crystal	symmetry	case	functional	D(E) averaged from about 0.2 eV below to about 0.2 eV above E_F [states/eV per atom]	average electron speed at the Fermi level [10⁵ m/s]	E_strain [meV atom⁻¹]	mean in-plane stress (negative in compression) [GPa]
ScZrRuCo	No. 99	+1.2% biaxial strain in the (100) plane	optPBE-vdW	0.448	3.254	4.346	3.561